First-principles data

monoclinic Y6Ge3Se2S in C2/m
functional: PET-OMAD-S (machine-learned potential)
volume: 23.6 Å³ per atom